Q: What does r2SCAN give for La4CO3 [P2/c]?
A: The average QTAIM charge of La is 1.62 e, the average QTAIM charge of C is -2.07 e and the average QTAIM charge of O is -1.47 e.

Task: estimate the r2SCAN+rVV10 result for trigonal Cd2Cu2Ba3Sb4 [P-3m1, no. 164].
Answer: average QTAIM charge of Ba 1.31 e, average QTAIM charge of Cu -0.20 e, average QTAIM charge of Cd 0.33 e and average QTAIM charge of Sb -1.05 e

Q: What does r2SCAN give for tetragonal Zn4Au3PdSr2 [P-4m2, no. 115]?
A: The average QTAIM charge of Sr is 1.45 e, the average QTAIM charge of Pd is -0.69 e, the average QTAIM charge of Au is -1.08 e and the average QTAIM charge of Zn is 0.26 e.

Task: estimate the r2SCAN result for tetragonal GaPd9Mn2 [P4/mmm, no. 123].
Answer: average QTAIM charge of Mn 0.97 e, average QTAIM charge of Pd -0.29 e and average QTAIM charge of Ga 0.69 e

Task: estimate the r2SCAN result for trigonal Pt2CaBa3O9 [P-3m1, no. 164].
Answer: average QTAIM charge of Ba 1.60 e, average QTAIM charge of Ca 1.56 e, average QTAIM charge of Pt 1.81 e and average QTAIM charge of O -1.11 e

Q: What does r2SCAN give for ScZrIn2 [P4/mmm]?
A: The average QTAIM charge of Sc is 1.23 e, the average QTAIM charge of Zr is 0.88 e and the average QTAIM charge of In is -1.05 e.

Q: What does r2SCAN give for Ta2Ru5Si [Pbam]?
A: The average QTAIM charge of Ta is 1.46 e, the average QTAIM charge of Ru is -0.66 e and the average QTAIM charge of Si is 0.39 e.

Task: estimate the r2SCAN result for PaPd6Cu [P4/mmm].
Answer: average QTAIM charge of Pa 1.75 e, average QTAIM charge of Pd -0.33 e and average QTAIM charge of Cu 0.24 e

Task: estimate the r2SCAN result for Ca2Cu5Al12 [R-3m].
Answer: average QTAIM charge of Ca 1.32 e, average QTAIM charge of Cu -1.16 e and average QTAIM charge of Al 0.26 e

Task: estimate the r2SCAN result for monoclinic N3H12Al2P3O12 [C2/c, no. 15].
Answer: average QTAIM charge of N -1.20 e, average QTAIM charge of H 0.51 e, average QTAIM charge of Al 2.61 e, average QTAIM charge of P 3.90 e and average QTAIM charge of O -1.62 e

Q: What does r2SCAN give for tetragonal Ni5Co4 [I4/mmm, no. 139]?
A: The average QTAIM charge of Co is 0.13 e and the average QTAIM charge of Ni is -0.10 e.

Q: What does r2SCAN give for tetragonal Pd6FeV [P4/mmm, no. 123]?
A: The average QTAIM charge of V is 1.29 e, the average QTAIM charge of Fe is 0.83 e and the average QTAIM charge of Pd is -0.35 e.

Task: estimate the r2SCAN result for monoclinic PdNiHf2 [C2/m, no. 12].
Answer: average QTAIM charge of Hf 1.57 e, average QTAIM charge of Ni -1.58 e and average QTAIM charge of Pd -1.56 e

Q: What does r2SCAN give for monoclinic ZrNpU2N4 [P2/m, no. 10]?
A: The average QTAIM charge of U is 1.75 e, the average QTAIM charge of Np is 1.64 e, the average QTAIM charge of Zr is 2.00 e and the average QTAIM charge of N is -1.79 e.

Task: estimate the r2SCAN result for monoclinic AgLi4Cl6 [Cc, no. 9].
Answer: average QTAIM charge of Li 0.91 e, average QTAIM charge of Ag 0.85 e and average QTAIM charge of Cl -0.75 e

Task: estimate the r2SCAN result for monoclinic In5Rh2Ti4 [P2/m, no. 10].
Answer: average QTAIM charge of Ti 1.26 e, average QTAIM charge of Rh -1.48 e and average QTAIM charge of In -0.42 e

Task: estimate the r2SCAN result for orthorhombic FeY2Si4 [Amm2, no. 38].
Answer: average QTAIM charge of Y 1.64 e, average QTAIM charge of Fe -0.77 e and average QTAIM charge of Si -0.63 e

Q: What does r2SCAN+rVV10 give for CdTe (cadmium telluride)?
A: The average QTAIM charge of Cd is 0.61 e and the average QTAIM charge of Te is -0.61 e.

Task: estimate the r2SCAN result for hexagonal Al3CoLu2 [P63/mmc, no. 194].
Answer: average QTAIM charge of Lu 1.36 e, average QTAIM charge of Co -1.90 e and average QTAIM charge of Al -0.27 e

Task: estimate the r2SCAN result for tetragonal Al5Zn2Zr [I4/mmm, no. 139].
Answer: average QTAIM charge of Zr 0.82 e, average QTAIM charge of Zn -0.49 e and average QTAIM charge of Al 0.03 e

Q: What does r2SCAN+U give for monoclinic PuAgTlCl5 [C2/c, no. 15]?
A: The average QTAIM charge of Tl is 0.79 e, the average QTAIM charge of Ag is 0.61 e, the average QTAIM charge of Pu is 2.07 e and the average QTAIM charge of Cl is -0.69 e.

Task: estimate the r2SCAN result for orthorhombic Al6Fe6Nb [Immm, no. 71].
Answer: average QTAIM charge of Nb 0.70 e, average QTAIM charge of Fe -1.35 e and average QTAIM charge of Al 1.23 e

Q: What does r2SCAN+rVV10 give for BaCa3Pt [Pmn21]?
A: The average QTAIM charge of Ba is 0.80 e, the average QTAIM charge of Ca is 0.73 e and the average QTAIM charge of Pt is -2.98 e.

Task: estimate the r2SCAN+U result for Li4Cr3V3W2O16 [P1].
Answer: average QTAIM charge of Li 0.90 e, average QTAIM charge of Cr 1.84 e, average QTAIM charge of V 1.93 e, average QTAIM charge of W 2.90 e and average QTAIM charge of O -1.29 e